DFT results

formula, space group, functional, result
LiTl2NpSe4, "P2/m, no. 10", r²SCAN+rVV10 shifted to the HSE06 gap, refractive index at long wavelengths 3.72; electronic permittivity 13.8; refractive index at 589 nm 2.91; birefringence at long wavelengths 1.114; birefringence at 589 nm 0.338; onset of direct absorption at 1 per μm 0.67 eV
K4AuBr2Cl, P2/m, r²SCAN+rVV10 shifted to the HSE06 gap, refractive index at long wavelengths 1.76; electronic permittivity 3.09; refractive index at 589 nm 1.82; birefringence at long wavelengths 0.021; birefringence at 589 nm 0.036; Abbe number 16
SrRuOsO6, P312, r²SCAN shifted to the HSE06 gap, refractive index at long wavelengths 2.72; electronic permittivity 7.39; refractive index at 589 nm 4.05; birefringence at long wavelengths 0.776; birefringence at 589 nm 2.524; onset of direct absorption at 1 per μm 1.73 eV
La3BiO4Se3, "Amm2, no. 38", r²SCAN shifted to the HSE06 gap + SOC, refractive index at long wavelengths 2.74; electronic permittivity 7.52; refractive index at 589 nm 3.28; birefringence at long wavelengths 0.857; birefringence at 589 nm 1.752; onset of direct absorption at 1 per μm 2.27 eV
SrSnS2, "Pmc2_1, no. 26", r²SCAN+rVV10 shifted to the HSE06 gap, refractive index at long wavelengths 3.01; electronic permittivity 9.09; refractive index at 589 nm 3.41; birefringence at long wavelengths 0.523; birefringence at 589 nm 0.867; onset of direct absorption at 1 per μm 0.99 eV
NaInSiS4, "Cmcm, no. 63", r²SCAN shifted to the HSE06 gap, refractive index at long wavelengths 2.14; electronic permittivity 4.59; refractive index at 589 nm 2.23; birefringence at long wavelengths 0.165; birefringence at 589 nm 0.204; onset of direct absorption at 1 per μm 3.21 eV
SrTeS3, Pnma, r²SCAN+rVV10 shifted to the HSE06 gap, refractive index at long wavelengths 2.55; electronic permittivity 6.51; refractive index at 589 nm 2.78; birefringence at long wavelengths 0.186; birefringence at 589 nm 0.251; onset of direct absorption at 1 per μm 2.99 eV
ZnIn2Po4, "I-4, no. 82", r²SCAN+rVV10 shifted to the HSE06 gap, refractive index at long wavelengths 3.49; electronic permittivity 12.2; refractive index at 589 nm 4.74; birefringence at long wavelengths 0.134; birefringence at 589 nm 0.192; onset of direct absorption at 1 per μm 0.71 eV